DFT results

Ti3Mo2WB6 (C2) was studied in PBEsol, where its lowest optical phonon at the zone centre (negative if imaginary) equals 195.3 cm⁻¹.